Computed values

With optB86b-vdW, we obtain for tetragonal Al2CuLaNi(1 0 0) surface (P4/nmm) (6.3 Å thick layer) (remark: doubtful: it includes the strain energy of another functional's geometry) a surface energy per unit area of 1.46 J/m².